HfTiO4 in P-421m by DFT-r2SCAN -> crystallographic density Dx 7.01 g/cm^3, cohesive energy (E_coh) 7.25 eV per atom; vs measured: HfTiO4 (Pbcn): density = 7.21 g/cm³
InGeSe3 in P-31m, #162 by r²SCAN+rVV10 -> formation energy -0.5 eV per atom